Computed values

Ga-vacancy defect near the interface of a pseudomorphically strained Al0.5Ga0.5N epilayer on GaN(0001), 1.6 Å into the GaN from interface 2 (N-face (000-1) GaN against Al0.5Ga0.5N), site bonded to 4 N | HISS (remark: one site in one model; shallow levels aren't counted; the defect moves or rebonds away from this site; a broken-symmetry spin state) | energetically favoured charge state with EF at the top of the GaN valence band: 4 e | stable charge state for the Fermi level at the GaN conduction band minimum: -3 e
O on N's site with added H near the interface of pseudomorphic Al0.25Ga0.75N on GaN(0001), 3.4 Å into the Al0.25Ga0.75N from interface 1, the Ga face, (0001), of GaN against Al0.25Ga0.75N | r²SCAN (remark: one site in one model; shallow levels aren't counted; its depth differs with its charge) | energetically favoured charge state with EF at the top of the GaN valence band: 2 e | stable charge state for the Fermi level at the GaN conduction band minimum: 0.00 e